First-principles data

Formula & Theory & Remark & Al 2p3/2 binding energy (interior line, about 5 Å deep, referenced to the vacuum level, calibrated to one measured line) [eV] \\
\hline
amorphous Al2O3 with a surface OH density of 7.2 nm⁻² & PBEsol ΔSCF on r2SCAN+rVV10 geometries & one small patch, and a learned potential made the glass; the surface is metastable, as it has a lower form; its calibration, in a metal, may not carry over & 78.93 \\